Computed values

substitutionally disordered FCC Ag₀.₉₁₇Mg₀.₀₈₃ / r2SCAN / mean Bader charge of Ag: -0.14 e / mean Bader charge of Mg: 1.56 e